First-principles data

[dielectric-dependent range-separated hybrid r2SCAN] Hf substituting for W next to O substituting for Se in free-standing single-layer 2H-WSe₂ (remark: a charge is only barely stable): lowest-energy charge state for a mid-gap Fermi level = -1 e, highest stable charge state = 1 e, minimum stable defect charge q_min = -2 e
[r2SCAN+rVV10] BaF2(111), reaction BaH* + F* + SiH4(g) → BaH2* + SiH3F(g) at a top Ba atom (originally bonded to 7 F), 1.48 nm² cell (remark: not checked against measurements): reaction energy ΔE for taking up the ligand = 1.37 eV
[CCSD(T)//ωB97X-D3(BJ)] gas-phase dissociative ionization e⁻ + GaMe3(NHMe2) → GaMe2(NHMe2) + CH3⁺ + 2 e⁻ (remark: not checked against measurements): thermochemical threshold Eth(0 K) = 13.20 eV
[r2SCAN ΔSCF on r2SCAN+rVV10 geometries] TiN(111), with a full layer of NH in the places of the next N, surface N atom (bonded to 2 H and 3 Ti; donating an H bond to Cl, donating an H bond to N; 0.2 Å above the adsorbate-free surface's top heavy atom) beside intact adsorbed AlCl3, coverage 1.08 per nm² (remark: its lab check passed, but had no case like this; an idealized termination; a bond of the surface opens): N 1s core-level binding energy (CLBE, Fermi-level reference, aligned to one measured peak) = 398.02 eV, N 1s binding energy shift relative to the substrate peak = 0.80 eV, ΔBE_initial(N 1s) vs. substrate peak = -0.36 eV, final-state component of the N 1s CLS (referenced to the substrate line) = 1.16 eV
[HISS] near-interface V_O–H complex for HfO₂/SiO₂ on Si(001) in model 2, in amorphous SiO₂, 1.0 Å from interface 1, where the upper (001) face of Si meets SiO₂ (remark: one site in one model; one charge is only metastable; the same calculation in HSE06 missed its lab check): ε(0/-1) − E_VBM, Si = 1.64 eV
[ωB97M-V/SMD//B3LYP-D4] second intermediate in the aqueous cleavage of the Ti-O bond of Ti(OH)3-OSi(OH)3 (a cluster model of a silicate of Ti) by HF with H3O⁺, 3 further explicit waters, etchant at 1 mol/L, its parts already together, a path on which the metal first binds the new group; at this point: with the bond whole and a new group other than water on the metal: Ti-O Wiberg bond order (bond to the leaving group) = 0.13, Ti-F WBO (newly formed bond) = 0.61
[binary-encounter-Bethe (BEB) theory on G0W0 levels//ωB97X-D3(BJ)] gaseous MgEtCl, name: chloro(ethyl)magnesium (remark: not checked against measurements): electron ionization (EI) cross-section peak energy = 64 eV
[HSE] monoclinic ZrO₂ [P2₁/c], yttrium–niobium defect pair (Y_Zr–Nb_Zr), charge +1, spin 1/2, about C1 symmetry, nucleus: Nb with 7 O at 1.89 to 2.28 Å, part of the defect, 3.69 Å from the atom with the most spin (remark: transition-metal guests' couplings missed their lab check): smallest-magnitude principal value of the ⁹³Nb hyperfine tensor = -1.13 MHz, principal component of A(⁹³Nb) with the second-largest absolute value = -2.13 MHz, ⁹³Nb principal hyperfine coupling constant of largest magnitude = -2.44 MHz, A_iso,core(⁹³Nb) = 0.08 MHz
[r2SCAN molecular dynamics] initially bare Cu(100), then modified (added Cl: 1.0 per nm²), recoil ejection of CuCl from the surface, kick along the outward normal to the group CuCl as a whole with ligands that it shared with its neighbours, which has 8 Cu-Cu and 3 Cl-Cu bonds to the surface and whose Cu lies 1.67 Å below the highest atom, 1.01 nm² cell at 0 K (remark: not checked against measurements): est. post-escape outward K.E. of CuCl (recoil energy 5.193 eV) = 0.25 eV, est. post-escape outward K.E. of CuCl (recoil energy 7.453 eV) = 2.65 eV
[r²SCAN] diamond cubic Si [Fd-3m], interstitial C next to interstitial N, net spin 1 μB at charge 0 and 0 μB at charge -1 (remark: this method missed its lab check): transition level ε(−1/0) measured from the VBM = 0.61 eV, transition level ε(−1/0) measured down from the CBM = 0.16 eV
[CCSD(T)//ωB97X-D3(BJ)] the gas-phase dissociative electron attachment e⁻ + GaMe3(SMe2) → GaMe3⁻ + Me2S (remark: not checked against measurements): thermochemical threshold Eth(0 K) = 0.69 eV
[LDA + Landauer transport] Co at the Σ9 (114)[1-10] symmetric tilt grain boundary in fcc Rh, substituting for Rh, 0.82 solute atoms per nm² (remark: the same calculation in r2SCAN missed its lab check on pure metals' clean boundaries; what a magnetic solute adds depends strongly on the functional; may not be converged): RA of the spin-up channel alone = 0.866 fΩ m², spin-down RA product = 0.847 fΩ m²
[r²SCAN] O vacancy with added H and F near the interface of HfO2/SiO2 on Si0.75Ge0.25(001) strained to Si, within the amorphous SiO₂ network, 0.1 Å beyond interface 1, where the upper (001) surface of Si₀.₇₅Ge₀.₂₅ joins it (remark: one site in one model; shallow levels aren't counted): sole stable charge state within the Si₀.₇₅Ge₀.₂₅ band gap = 0.00 e
[r²SCAN] cubic Mo [Im-3m], Mn-C pair (Mn on Mo's site and interstitial C), supercell with 108 lattice sites (remark: not checked against measurements; the functionals find different magnetic states; this functional magnetizes the host in some of these cells, perhaps spuriously; the interaction reaches far, so further shells and periodic images may matter): Eb of the most stable configuration found (Eb > 0 for attraction) = 0.744 eV
[PBEsol on HSE06 geometries] α-Al₂O₃ [R-3c], silicon–chlorine defect pair (Si_Al–Cl_O), charge -1, spin 1/2, about C1 symmetry, nucleus: Al with 5 O at 1.80 to 1.99 Å and 1 Cl at 2.13 Å, 4.49 Å from the atom with the most spin (remark: the isotropic part lacks core polarization): isotropic ²⁷Al HFCC = 28.1 MHz, ²⁷Al anisotropic hyperfine constant b (A∥ = a + 2b) = 1.48 MHz
[ωB97X-D3(BJ)] transition state of the gas-phase ligand exchange Pt(CH3)2(cod) + SiH2I2 → Pt(CH3)(cod)I + SiH2ICH3, singlet path, step 2 of 2; cod: 1,5-cyclooctadiene: Si–C separation for the bond created by the reaction = 2.05 Å, Mayer bond order for the silicon–carbon bond established in the course of the reaction = 0.82
[LDA on r2SCAN+rVV10 geometries] unsupported ultrathin film of rutile-phase TiO₂ (P42/mnm) consisting of 6 cation planes parallel to (110), p(2×1), clean surfaces, 2 substitutional In at Ti sites with 1 O vacancy per 38 Å² cell, dopants in the surface cation layer (remark: not checked against measurements): solution energy (taking up bixbyite In2O3 and giving off rutile TiO2) = 0.834 eV per In, change in the vacuum level difference across the slab relative to the undoped slab (surface closer to the dopants minus surface farther away) = -0.42 eV
[G0W0@ωB97X-D3(BJ)//ωB97X-D3(BJ)] gaseous InBr2I, name: dibromoiodoindium (remark: not checked against measurements): EB of occupied level 8 (numbered from the HOMO, degenerate levels grouped) = 23.9 eV, EB of occupied level 9 (numbered from the HOMO, degenerate levels grouped) = 26.2 eV, EB of occupied level 10 (numbered from the HOMO, degenerate levels grouped) = 26.3 eV
[r2SCAN on HSE06 geometries] HfZrO₄ [Pc], titanium–aluminum defect pair (Ti_Hf–Al_Zr), polar orthorhombic phase, Hf and Zr in alternate (001) planes, charge -2, spin 1/2, about C1 symmetry, nucleus: Zr with 7 O at 2.05 to 2.23 Å, 3.4 Å from the atom with the most spin: N↑ − N↓ in the atom's Voronoi cell = 0.006 electrons
[r²SCAN] amorphous Ga2O3, Ga atom (with a share of the trapped electrons; neighbours O at 1.90, 1.90 and 1.94 Å; H at 2.13 Å; nearest metal Ga at 2.41 Å; 1.68 Å from the defect) at an O vacancy holding one H (charge -1; as H on metal; the missing O was bonded to 3 Ga; nearest metals Ga at 1.7 Å, Ga at 1.7 Å, Ga at 2.0 Å, Ga at 3.3 Å and Ga at 3.3 Å) (remark: such values missed their lab check; a learned potential made the glass; metals trap two of the electrons): ⁷¹Ga quadrupole coupling constant (C_Q) = -22.4 MHz, electric-field-gradient (EFG) asymmetry η = 0.56
[LAK with a full core hole on r2SCAN geometries] amorphous In-Ga-Zn oxide (In:Ga:Zn = 1:3:2), O atom (neighbours Ga at 1.81 Å (which has 4 O), Zn at 1.89 Å (4 O), In at 2.17 Å (5 O)), defect-free, quenched sample 7, 1 eV broadening, energy scale calibrated to ZnO's measured peak (remark: such values missed their lab check; a learned potential made the glass): E_onset (O K-edge, σ = 0.25 Mb) = 531.73 eV, center of mass of the O K-edge XAS spectrum between 528 and 548 eV = 538.38 eV, O K-edge XAS peak position (1st of 2 peaks) = 537.3 eV, energy of the 2nd of 2 peaks in the O K-edge XANES = 543.0 eV
[HSE06 on r2SCAN geometries] indium gallium oxide (amorphous, 2 In per 1 Ga), O atom (bonded to 2 In and 1 Ga; 2.84 Å from the defect) at interstitial H (charge -1; as a hydroxyl; nearest metals In at 2.5 Å, In at 2.7 Å, In at 2.7 Å, In at 2.7 Å and In at 2.8 Å) (remark: such values missed their lab check; a learned potential made the glass; metals trap two of the electrons, and in HSE06 such forms are almost never as stable as charge +1; includes a lasting rearrangement of the glass): ¹⁷O quadrupolar coupling constant C_Q = 5.16 MHz
[r2SCAN on HSE06 geometries] zinc-blende GaAs [F-43m], vacancy–boron defect pair (v_Ga–B_Ga), charge -2, spin 1/2, about Cs symmetry, nucleus: As with 1 B at 2.13 Å and 2 Ga at 2.50 Å, with the most spin (remark: the isotropic part lacks core polarization; in a test radical the isotropic part was over 25% off the all-electron value): ⁷⁵As isotropic hfcc = 256 MHz, ⁷⁵As dipolar hyperfine coupling A_dip (A∥ = A_iso + 2A_dip) = 173 MHz
[LAK ΔSCF on r2SCAN geometries] orthorhombic Hf0.5Zr0.5O2 between TiN(111) electrodes with 5.6 more O per nm², N atom (bonded to 6 Ti at 2.05 to 2.11 Å; 3.0 Å from the defect's centre; 1.1 Å into the electrode from the electrode's outer plane that the polarization points towards) at F on N's site (1.0 Å into the electrode from the electrode's outer plane that the polarization points towards) in a stack (remark: atoms' shifts narrowly missed their lab check; one small model of the interface; the oxide has a head-to-head domain wall): N 1s BE shift vs. the same atom without the defect = 0.25 eV